Computed values

* orthorhombic Nb₃TeSe (Fmm2): r²SCAN+D3(BJ) ΔE_mix vs. I4/mmm Nb₃Te₂ and I4/mmm Nb₃Se₂ 4.614 meV per atom
* tetragonal VNiGa (I4mm), (110) face, 7.5-Å-thick slab: PBEsol+DMFT highest long-lived on-site d-electron moment in the paramagnetic (PM) phase 0.868 μ_B, largest instantaneous d-shell moment m_inst 2.133 μ_B, ratio of the quasiparticle effective mass to the band mass 1.605